DFT results

Formula	Symmetry	Functional	Energy of mixing from SnS and SnSe in the I4/m structure [meV/atom]
ordered SnSe₀.₂₅S₀.₇₅	Cm, #8	CHGNet 0.3.0 (machine-learned potential)	-2.225